First-principles data

r²SCAN run on MgPbSn₂Te₄ [P2/m, no. 10], +3% biaxial strain parallel to (001) finished: average volume per atom = 32.6 Å^3/atom